Calculated properties

Crystal  Symmetry  Case  Functional  Theoretical direct gap E_g,dir [eV]
Ga2AlAsSb2  Imm2, orthorhombic  -3% biaxial (001) strain at constant perpendicular cell length  PBE0@PBE  1.725